Calculated properties

LAK with a full core hole on r2SCAN geometries run on a-InGaO (In:Ga = 1:2), O atom (neighbours In at 2.06 Å (which has 5 O), Ga at 2.06 Å (5 O), Ga at 2.07 Å (5 O), In at 2.23 Å (6 O)), defect-free, melt-quenched sample 5, broadened by 1 eV, energy scale aligned to the experimental peak of ZnO (remark: such values missed their lab check; a learned potential made the glass) finished: rising-edge energy at 0.25 Mb in the O K-edge absorption spectrum = 531.93 eV, intensity-weighted mean energy of the O K-edge absorption (528–548 eV) = 538.58 eV, energy of the 1st of 3 peaks in the oxygen K-edge X-ray absorption spectrum = 533.5 eV, O K-edge photoabsorption peak location (no. 2 of 3) = 539.3 eV, position of the 3rd of 3 oxygen K-edge X-ray absorption peaks = 541.4 eV